Simulation summary

r²SCAN predicts that As4Cu6Sr (I4/mmm, no. 139) has an electrons per atom (filled shells, Cu 3d) of 9.7, a band centre from the Fermi level (filled shells, Cu 3d) of -3.07 eV, an electrons per atom (filled shells, As 4s) of 1.7, a band centre from the Fermi level (filled shells, As 4s) of -11.73 eV, an electrons per atom (filled shells, As 4p) of 4.2 and a band centre from the Fermi level (filled shells, As 4p) of -3.93 eV.
r²SCAN+U gives MnNb2O9Sr3 (P-3m1, no. 164) an electrons per atom (filled shells, Mn 3d) of 5.2, a band centre from the valence band top (filled shells, Mn 3d) of -2.43 eV, an electrons per atom (filled shells, Nb 4d) of 2.6, a band centre from the valence band top (filled shells, Nb 4d) of -5.58 eV, an electrons per atom (filled shells, O 2p) of 5.1 and a band centre from the valence band top (filled shells, O 2p) of -4.05 eV.
r²SCAN predicts that In3MgSn3 (R-3, no. 148) has an electrons per atom (filled shells, In 5s) of 1.4, a band centre from the Fermi level (filled shells, In 5s) of -4.64 eV, an electrons per atom (filled shells, In 5p) of 1.9, a band centre from the Fermi level (filled shells, In 5p) of -3.80 eV, an electrons per atom (filled shells, Sn 5s) of 1.7 and a band centre from the Fermi level (filled shells, Sn 5s) of -6.55 eV.
r²SCAN+rVV10 predicts that Cl4F2In2U (C2/m, no. 12) has an electrons per atom (filled shells, U 5f) of 2.8, a band centre from the valence band top (filled shells, U 5f) of -1.14 eV, an electrons per atom (filled shells, Cl 3p) of 5.3, a band centre from the valence band top (filled shells, Cl 3p) of -3.47 eV, an electrons per atom (filled shells, F 2p) of 5.4 and a band centre from the valence band top (filled shells, F 2p) of -5.75 eV.
r²SCAN gives AcPt2Si2 (P4/nmm, no. 129) an electrons per atom (filled shells, Ac 6d) of 2.4, a band centre from the Fermi level (filled shells, Ac 6d) of -3.45 eV, an electrons per atom (filled shells, Ac 5f) of 0.5, a band centre from the Fermi level (filled shells, Ac 5f) of -3.76 eV, an electrons per atom (filled shells, Pt 5d) of 8.9 and a band centre from the Fermi level (filled shells, Pt 5d) of -4.10 eV.
r²SCAN predicts that Au2SnY (Fm-3m, no. 225) has an electrons per atom (filled shells, Y 4d) of 2.2, a band centre from the Fermi level (filled shells, Y 4d) of -3.25 eV, an electrons per atom (filled shells, Au 5d) of 9.6, a band centre from the Fermi level (filled shells, Au 5d) of -5.03 eV, an electrons per atom (filled shells, Sn 5s) of 1.6 and a band centre from the Fermi level (filled shells, Sn 5s) of -7.58 eV.
r²SCAN+rVV10 predicts that Mg(O2)F2 (C2/m) has an electrons per atom (filled shells, O 2p) of 3.7, a band centre from the valence band top (filled shells, O 2p) of -4.78 eV, an electrons per atom (filled shells, F 2p) of 5.8 and a band centre from the valence band top (filled shells, F 2p) of -4.13 eV.
r²SCAN predicts that B2MoZr2 (P4/mbm, no. 127) has an electrons per atom (filled shells, Zr 4d) of 2.9, a band centre from the Fermi level (filled shells, Zr 4d) of -2.02 eV, an electrons per atom (filled shells, Mo 4d) of 5.2, a band centre from the Fermi level (filled shells, Mo 4d) of -1.54 eV, an electrons per atom (filled shells, B 2p) of 2.5 and a band centre from the Fermi level (filled shells, B 2p) of -2.47 eV.